Simulation summary

crystal; case; functional; remark; result
gaseous RhH(CO)2⁺; doublet, cation of: dicarbonylhydridorhodium; ωB97X-D3(BJ); -; "zero-point vibrational energy (ZPVE) 0.637 eV; min. harmonic vib. freq. 84 cm⁻¹; largest harmonic wavenumber 2340 cm⁻¹"
gaseous GaHMe⁺; singlet, cation of: hydrido(methyl)gallium; ωB97X-D3(BJ); -; "zero-point vibrational energy (ZPVE) 1.168 eV; min. harmonic vib. freq. 454 cm⁻¹; largest harmonic wavenumber 3166 cm⁻¹"
gaseous Ga(C5Me5)Me; name: methyl(pentamethylcyclopentadienyl)gallium; ωB97X-D3(BJ); -; zero-point vibrational energy (ZPVE) 7.009 eV
gaseous CH2tBu⁺; singlet, rearranged, cation of: neopentyl radical; ωB97X-D3(BJ); -; zero-point vibrational energy (ZPVE) 4.004 eV
gaseous Te(tBu)2; name: bis(tert-butyl)tellurium; ωB97X-D3(BJ); -; zero-point vibrational energy (ZPVE) 6.666 eV
gaseous InO2; name: indium dioxide; ωB97X-D3(BJ); -; zero-point vibrational energy (ZPVE) 0.109 eV
gaseous PbF4; name: lead tetrafluoride; ωB97X-D3(BJ); -; "zero-point vibrational energy (ZPVE) 0.192 eV; min. harmonic vib. freq. 108 cm⁻¹; largest harmonic wavenumber 614 cm⁻¹"
gaseous LaO(OH)⁺; doublet, cation of: hydroxooxolanthanum; ωB97X-D3(BJ); -; zero-point vibrational energy (ZPVE) 0.380 eV
gaseous GeH2(NH2); name: amidodihydridogermanium; ωB97X-D3(BJ); -; "zero-point vibrational energy (ZPVE) 1.090 eV; min. harmonic vib. freq. 276 cm⁻¹; largest harmonic wavenumber 3674 cm⁻¹"
gaseous AuBr2; name: gold dibromide; ωB97X-D3(BJ); -; zero-point vibrational energy (ZPVE) 0.040 eV
gaseous FeO(OH); name: hydroxooxoiron; ωB97X-D3(BJ); a ground state's spin is unsure; zero-point vibrational energy (ZPVE) 0.379 eV
gaseous Mo(Me-amd)2; name: bis(N,N'-dimethylacetamidinato)molybdenum; ωB97X-D3(BJ); -; zero-point vibrational energy (ZPVE) 7.156 eV
gaseous PdOBr; name: bromooxopalladium; ωB97X-D3(BJ); -; zero-point vibrational energy (ZPVE) 0.075 eV
gaseous InMe2(dmae)⁺; doublet, cation of: (2-dimethylaminoethoxo)dimethylindium; ωB97X-D3(BJ); -; zero-point vibrational energy (ZPVE) 5.887 eV
gaseous TiFCl2⁺; singlet, cation of: dichlorofluorotitanium; ωB97X-D3(BJ); -; zero-point vibrational energy (ZPVE) 0.151 eV
gaseous Rh(acac)(C4H6)⁺; doublet, cation of: (acetylacetonato)(butadiene)rhodium; ωB97X-D3(BJ); -; zero-point vibrational energy (ZPVE) 5.544 eV
gaseous POF2; name: difluorooxophosphorus; ωB97X-D3(BJ); -; zero-point vibrational energy (ZPVE) 0.263 eV
gaseous Te(SiMe3)⁺; triplet, cation of: (trimethylsilyl)tellurium; ωB97X-D3(BJ); -; zero-point vibrational energy (ZPVE) 3.051 eV
gaseous ReH2⁺; quintet, cation of: rhenium dihydride; ωB97X-D3(BJ); -; zero-point vibrational energy (ZPVE) 0.296 eV
gaseous BiF2⁻; triplet, anion of: bismuth difluoride; ωB97X-D3(BJ); a ground state's spin is unsure; zero-point vibrational energy (ZPVE) 0.053 eV
gaseous InH2(OMe); name: dihydrido(methoxo)indium; ωB97X-D3(BJ); -; "zero-point vibrational energy (ZPVE) 1.457 eV; min. harmonic vib. freq. 95 cm⁻¹; largest harmonic wavenumber 3067 cm⁻¹"
gaseous MnBr(CO)2⁻; quartet, anion of: bromodicarbonylmanganese; ωB97X-D3(BJ); a ground state's spin is unsure; "zero-point vibrational energy (ZPVE) 0.412 eV; min. harmonic vib. freq. 62 cm⁻¹; largest harmonic wavenumber 1987 cm⁻¹"
gaseous AsH2Et⁺; doublet, cation of: ethylarsine; ωB97X-D3(BJ); -; zero-point vibrational energy (ZPVE) 2.223 eV
gaseous Hf(OtBu)4⁻; doublet, anion of: tetrakis(tert-butoxo)hafnium; ωB97X-D3(BJ); the ion is at best metastable; zero-point vibrational energy (ZPVE) 13.651 eV
gaseous Al(OiPr); name: isopropoxoaluminium; ωB97X-D3(BJ); -; zero-point vibrational energy (ZPVE) 2.685 eV
gaseous WBr5; name: tungsten pentabromide; ωB97X-D3(BJ); -; "zero-point vibrational energy (ZPVE) 0.124 eV; min. harmonic vib. freq. 24 cm⁻¹; largest harmonic wavenumber 309 cm⁻¹"
gaseous Si(CF3)F; name: fluoro(trifluoromethyl)silicon; ωB97X-D3(BJ); -; "zero-point vibrational energy (ZPVE) 0.442 eV; min. harmonic vib. freq. 23 cm⁻¹; largest harmonic wavenumber 1233 cm⁻¹"
gaseous InMe3(thf)⁺; doublet, cation of: trimethyl(tetrahydrofuran)indium; ωB97X-D3(BJ); -; zero-point vibrational energy (ZPVE) 6.117 eV
gaseous Ti(NMe2)2; name: bis(dimethylamido)titanium; ωB97X-D3(BJ); -; zero-point vibrational energy (ZPVE) 4.431 eV
gaseous AlMe2(OMe); name: methoxodimethylaluminium; ωB97X-D3(BJ); -; zero-point vibrational energy (ZPVE) 3.092 eV
gaseous GaFCl⁻; singlet, anion of: chlorofluorogallium; ωB97X-D3(BJ); -; zero-point vibrational energy (ZPVE) 0.056 eV
gaseous CrO2Me2⁺; doublet, rearranged, cation of: dimethyldioxochromium; ωB97X-D3(BJ); -; zero-point vibrational energy (ZPVE) 2.214 eV